Calculated properties

Ba2SH2 in I4/mmm | LAK (remark: doubtful) | directionally averaged hole effective mass (harmonic mean): 2.357 mₑ
RhCo$_2$Cu$_2$Al$_5$ in C2/m, monoclinic | DFT (r2SCAN) | volumetric mass density: 6.018 g/cc | average nearest-neighbor distance ⟨d$_{NN}$⟩: 2.433 Å | unit-cell edge length a: 11.95 Å | lattice constant b: 3.970 Å | lattice parameter c: 6.584 Å | ∠(a, c) of the conventional cell: 121.5 degrees
TiCoP in F-43m, cubic | DFT-LDA | formation enthalpy: -1.17 eV/atom
YScN$_2$ in C2, monoclinic | DFT (r2SCAN) | formation enthalpy: -2.06 eV/atom
NiIr$_2$Ge$_2$ in P4/mbm, tetragonal, P = 5 GPa | GAM | average DOS within approximately ±0.2 eV of the Fermi level: 0.549 states/eV per atom
Fe$_{13}$Sn$_3$ in Pm-3m, cubic | PBEsol+DMFT | maximum PM-phase persistent d-shell moment: 2.469 μ_B | largest instantaneous d-shell magnetic moment: 2.673 μ_B
TaMoSi$_3$C$_5$ in P3m1, trigonal | DFT (PBEsol) | atomic volume: 11.5 Å³ per atom
Ti$_2$Pt$_6$B in Fm-3m, cubic | GAM | formation enthalpy: -0.48 eV/atom
SrCaMgH$_6$ in P3m1, trigonal | hybrid DFT (HSE06) | calculated direct gap E$_g$,dir: 4.163 eV | Hill-averaged shear modulus G$_H$: 38.88 GPa | Hill-averaged Young's modulus: 92.29 GPa | elastic constant C$_{11}$: 101.3 GPa | elastic constant C$_{12}$: 16.96 GPa | elastic constant C$_{13}$: 27.59 GPa
C$_2$H$_4$N$_4$ in Cc, monoclinic | HSE06+D3(BJ) | calculated direct gap E$_g$,dir: 6.516 eV
Zr6FeGaSn in P-6, -3% biaxial strain in the (0001) plane | DFT (r2SCAN) | atomic volume: 20.2 Å³ per atom
Li$_8$Ag in I4/mmm, tetragonal | AM05 | average DOS within approximately ±0.2 eV of the Fermi level: 0.453 states/eV per atom
BaSiF6 in R-3 | DFT (r2SCAN) (remark: doubtful: two programs disagree under PBEsol) | median photon energy of the optical transitions: 18.11 eV
NaClF$_6$ in R-3, rhombohedral | hybrid DFT (HSE06) (remark: doubtful: two programs disagree under PBEsol) | unit-cell edge length a: 7.550 Å
CrIBr$_2$ in C2, monoclinic, ferromagnetic order | DFT (r2SCAN) | net magnetization: 0.75 μB per atom
Ba$_3$Al$_2$In$_4$ in C2/m, monoclinic | HISS | calculated E$_g$: 0.00 eV
C$_6$N$_{12}$O$_{16}$ in P2$_1$/c, monoclinic, P = 1 GPa | r2SCAN+D3(BJ)-ATM | calculated direct gap E$_g$,dir: 2.937 eV
Ni$_5$GaAs in P4/mmm, tetragonal | PET-OMat-S (machine-learned potential) | elastic constant C$_{44}$: 100.5 GPa | Voigt-Reuss-Hill Poisson ratio ν$_{VRH}$: 0.321 | longitudinal wave velocity of the polycrystalline aggregate: 5.559 km/s | polycrystalline transverse sound velocity: 2.857 km/s | θ$_D$ from elastic constants: 413.2 K
RuCo4Ni3 in Pmmm | MACE-MPA-0 (machine-learned potential) | formation enthalpy: 0.08 eV/atom
La4PTe3 in R-3m | DFT-LDA | average DOS within approximately ±0.2 eV of the Fermi level: 0.550 states/eV per atom
BaRh$_3$Ge$_2$ in P6/mmm, hexagonal | PET-OMAD-S (machine-learned potential) | Hill-averaged shear modulus G$_H$: 66.66 GPa | Hill-averaged Young's modulus: 171.3 GPa | elastic constant C$_{11}$: 201.4 GPa | elastic constant C$_{12}$: 64.91 GPa | elastic constant C$_{13}$: 110.5 GPa | elastic constant C$_{33}$: 244.3 GPa
CdZrO3 in Pnma | hybrid DFT (HSE06) | calculated direct gap E$_g$,dir: 4.110 eV
Ti$_4$FeRh in P4/mmm, tetragonal | DFT (r2SCAN) | formation enthalpy: -0.38 eV/atom
Mg$_6$Pd$_4$ZnCdSi$_4$ in Cm, monoclinic | SevenNet-l3i5 (machine-learned potential) | lowest zone-center optical phonon frequency (negative if imaginary): 52.81 cm⁻¹
Ta$_4$Te$_5$S$_3$ in Cm, monoclinic | optB88-vdW (remark: doubtful: it includes the strain energy of another functional's geometry) | formation enthalpy: -0.71 eV/atom
V$_2$CrIr$_9$ in P4/mmm, tetragonal | HSEsol | calculated E$_g$: 0.00 eV
ZrCoGa5 in P4/mmm | mBEEF | atomic volume: 15.8 Å³ per atom
AgCu8 in P-31m | DFT-LDA (remark: doubtful: it includes the strain energy of another functional's geometry) | formation enthalpy: 0.06 eV/atom
C$_2$Cl$_{16}$Si$_6$ in P-1, triclinic | PET-MAD-S 1.6+D3(BJ) (machine-learned potential) | atomic volume: 24.4 Å³ per atom
Si$_2$Ge$_3$ in R3m, rhombohedral, P = 6 GPa | PET-OMAD-S (machine-learned potential) | atomic volume: 20.1 Å³ per atom
C$_{12}$H$_{10}$Cl$_2$HgN$_2$O$_4$ in P-1, triclinic | HSE06+D3 | average electron effective mass: 4.66 mₑ
Na2ZnSnSe4 in I-42m, at 2 GPa | hybrid DFT (HSE06) | unit-cell edge length a: 7.512 Å | lattice parameter c: 6.502 Å | volumetric mass density: 4.942 g/cc | average nearest-neighbor distance ⟨d$_{NN}$⟩: 2.674 Å | minimum distance from Sn to its nearest neighbors: 2.526 Å | maximum distance from Sn to its first-shell neighbors: 2.526 Å